DFT results

Mo0.5W0.5Se2 on CdI2 / HSE06 with r²SCAN's spin-orbit shift / calculated lower sheet's gap 3.116 eV / calculated upper sheet's gap 1.759 eV
cubic ScAl$_3$ (110) on top of full-Heusler Co$_2$FeAl (110) / r²SCAN+rVV10 / work of separation 3.77 J/m² / shortest distance across 2.36 Å / contact potential -0.75 eV
Pm-3m TiIr3(110) on P-3m1 Ge2Sb2Te5(0001) / r²SCAN+rVV10 with HSE06 band edges (remark: this method failed a lab check: a barrier's change between two metals on one substrate) / electron barrier -0.11 eV / hole barrier 0.44 eV
tetragonal CuInSe$_2$ (103) on top of tetragonal CuGaSe$_2$ (103), coincidence cell 3 / r²SCAN+rVV10 / work of separation 1.48 J/m² / shortest distance across 2.39 Å / interface dipole 0.20 eV